First-principles data

AlGaNAs [P3m1, No. 156] | PET-OMAD-S (machine-learned potential) (remark: without LO-TO splitting) | highest-frequency Γ mode without LO–TO splitting: 650 cm-1
ZnPbSSe [R3m, No. 160] | HSE06@PBE | calculated band-gap energy: 1.4 eV
ordered Hf0.5Ti0.5S3, 2D form | DFT-HSE06 (remark: doubtful) | IP: 6.3 eV
Fe4CoPd [Pm], on the lattice of Fe4CoNi | DFT-PBEsol | average nearest-neighbor distance: 2.357 angstrom | average nearest-neighbor distance at the 8-coordinate Pd site: 2.480 angstrom
In2CdSe4 [C2, No. 5] | DFT-r2SCAN (remark: doubtful: it includes the strain energy of another functional's geometry) | configurational energy (I-42m ordering taken as zero): -2.842 meV per atom
Ca2TiMnO6 [P4/mmm], at 12 GPa | DFT (LDA) (remark: not the ground state) | net magnetization: 0.3 μ_B/atom
BiSbSe3, sheet | DFT-PBE | IP: 5.7 eV
W2GaCuO8 [P2, No. 3] | CHGNet 0.3.0 (machine-learned potential) | cell volume per atom: 11 Å3/atom
Ti3Co3Ge2Si [P-6], -0.75% biaxial strain in the (10-10) plane | MACE-MPA-0 (machine-learned potential) | ΔE vs. the undeformed cell: 1.245 meV per atom | average in-plane stress (tensile positive): -1.987 GPa
CoMgO2 [P3m1, No. 156] | vdW-DF-cx (remark: not the ground state; without LO-TO splitting) | highest-frequency Γ mode without LO–TO splitting: 563 cm-1
WMnSb2 [P-3m1, No. 164], P = 3 GPa | DFT-PBE | volume change: -5.497 %
NiCo3Si8 [Cmmm, No. 65], +1.5% [100] uniaxial strain | DFT-PBE | cell volume per atom: 13 Å3/atom
TaScSr2O6 [C2/c, No. 15], biaxially strained by +1.5% in the (001) plane | DFT-PBEsol | lowest zone-center optical phonon frequency (negative if imaginary): -51.74 cm-1
AlTlO2 [Fd-3m, No. 227] | HSE06@PBE | calculated minimum vertical band gap: 3.806 eV
LuFeGe [Pnma] | DFT-PBE | unit-cell parameter a: 6.837 angstrom | unit cell dimension b: 4.142 angstrom | unit-cell parameter c: 7.269 angstrom
SnTiPb2O6 [P4mm, No. 99], +0.5% [001] uniaxial strain | DFT-PBEsol | calculated minimum vertical band gap: 2.108 eV
Si2GeC [P63mc, No. 186], biaxially strained by +1.5% in the (0001) plane | r²SCAN+SOC (remark: doubtful: it includes the strain energy of another functional's geometry) | ΔE vs. the undeformed cell: 7.351 meV per atom
TiGe [F-43m, No. 216] | DFT-PBE (remark: doubtful: the cell is unstable against strain in DFT) | elastic stiffness constant C11: 52.62 GPa | elastic stiffness constant C12: 64.48 GPa | elastic stiffness constant C44: -10.35 GPa
TaO2Br [P4/mmm] | PBE0@PBE | calculated band-gap energy: 3.7 eV
Na6SbBi [P-6m2, No. 187], +1% [1-100] uniaxial strain | DFT-PBE (remark: without LO-TO splitting) | highest-frequency Γ mode without LO–TO splitting: 185 cm-1
RbAsF6 [R-3, No. 148], P = 6 GPa | DFT-PBE | unit-cell parameter a: 5.205 angstrom | crystal density: 4.102 g/cc | average nearest-neighbor distance: 1.909 angstrom | distance from fluorine to the closest atom in its first coordination shell: 1.763 angstrom | maximum first-shell bond length around fluorine: 1.763 angstrom | volume change: -22.85 %
ordered In0.5Ga0.5N [P-4m2, No. 115] | SevenNet-l3i5 (machine-learned potential) | cell volume per atom: 14 Å3/atom
ZrCuHg2 [F-43m], +3% biaxial strain in the (001) plane, other dimensions held | DFT-PBE | D(E) averaged from about 0.2 eV below to about 0.2 eV above EF: 0.469 states/eV per atom | mean magnitude of the group velocity on the Fermi surface: 5.170 10⁵ m/s | ΔE vs. the undeformed cell: 19.83 meV per atom | average in-plane stress (tensile positive): 5.288 GPa
Pt2Ni [Fm-3m, No. 225] | DFT-PBE | D(E) averaged from about 0.2 eV below to about 0.2 eV above EF: 1.250 states/eV per atom | degree of spin polarisation around EF: -41.53 % | G_VRH: 16.07 GPa | Hill-averaged Young's modulus: 46.83 GPa | elastic stiffness constant C11: 185.6 GPa | elastic stiffness constant C12: 179.0 GPa
CuAu-I-type NiMn | DFT (LDA) | D(E) averaged from about 0.4 eV below to about 0.4 eV above EF: 0.960 states/eV per atom | max. atomic spin moment ms: 3.082 Bohr magnetons
HfZr2CN2 [C2/m], -0.5% biaxial strain in the (001) plane | DFT-PBEsol | D(E) averaged from about 0.4 eV below to about 0.4 eV above EF: 0.269 states/eV per atom | ΔE vs. the undeformed cell: 1.033 meV per atom | average in-plane stress (tensile positive): -2.644 GPa
BiNiO3 [R3c], +3% biaxial strain in the (11-20) plane | SevenNet-l3i5 (machine-learned potential) | cell volume per atom: 13 Å3/atom
SiO2 [Ima2, No. 46], uniaxial [100] strain of +1.5%, laterally clamped | DFT-PBEsol | ΔE vs. the undeformed cell: 0.421 meV per atom | uniaxial stress (tension positive): 0.861 GPa
Zn3S2Te [I-4m2, No. 119] | DFT-PBE | G_VRH: 28.20 GPa | Hill-averaged Young's modulus: 72.85 GPa | elastic stiffness constant C11: 105.4 GPa | elastic stiffness constant C12: 25.46 GPa | elastic stiffness constant C13: 45.85 GPa
MoZrP [P-62m, No. 189], +1.6% (0001) biaxial strain, out-of-plane dimension fixed | CHGNet 0.3.0 (machine-learned potential) | ΔE vs. the undeformed cell: 11.58 meV per atom | average in-plane stress (tensile positive): 7.085 GPa
Pd2SrAs2 [I4/mmm, No. 139] | DFT-r2SCAN | D(E) averaged from about 0.2 eV below to about 0.2 eV above EF: 0.380 states/eV per atom
Ca2CoTaO6 [P21/m] | DFT-r2SCAN | max. atomic spin moment ms: 2.980 Bohr magnetons